DFT results

* monoclinic KGdW2O8: r2SCAN hole mass (along b) 3.1 m_e, hole mass (at 2° from the normal to the bc plane) 3.5 m_e, hole mass (at 2° from c) 6.9 m_e